Calculated properties

compound; symmetry; case; functional; remark; result
K2O4RbRe; I-4, #82; under biaxial strain of +1.6% in the (001) plane, other dimensions fixed; LC-ωPBE; -; lowest zone-center optical phonon frequency (negative if imaginary) 71.82 1/cm
Br4CaCl2Li2Mg; P1, #1; -; r2SCAN meta-GGA; -; "unit cell dimension a 6.694 Å; cell length b 6.803 Å; lattice constant c 7.328 Å; calculated density 3.143 g cm⁻³; mean nearest-neighbour (NN) spacing 2.555 Å; d_min(Ca–first shell) 2.704 Å"
Br3Zn; C2, #5; -; HSE12; doubtful; electron effective mass m* 1.89 m₀
L12 InPt3; -; (111)-plane biaxial strain: +0.8%; r2SCAN meta-GGA; without LO-TO splitting; ω_max(Γ) 180 1/cm
ordered Si0.5Ge0.25Sn0.25; Cm, #8; under uniaxial strain of -0.5% in the [010] direction; r2SCAN meta-GGA; -; "unit cell dimension a 14.74 Å; cell length b 4.061 Å; lattice constant c 6.708 Å; calculated density 4.120 g cm⁻³; mean nearest-neighbour (NN) spacing 2.442 Å; d_min(Si–first shell) 2.365 Å"
CdI2-type Te2Zr; -; under uniaxial strain of +1.5% in the [1-100] direction; HSE06+D3(BJ); -; lowest zone-center optical phonon frequency (negative if imaginary) 108.8 1/cm
Ba3P2Sb2SrZn2; Pm, #6; -; r2SCAN+SOC; -; ΔEf -1.08 eV atom⁻¹
AgNi5; P4/mmm, #123; -; EAM (force field); without LO-TO splitting; ω_max(Γ) 294 1/cm